Computed values

With r2SCAN, we obtain for C3 Mg2 Mn1 N6 (C2/m) a G of 32 GPa and a Young's modulus E of 87 GPa.

Calculations on Ge1 Ni2 Sb1 (P-6m2) with PBEsol yield a G of 54 GPa and a Young's modulus E of 145 GPa.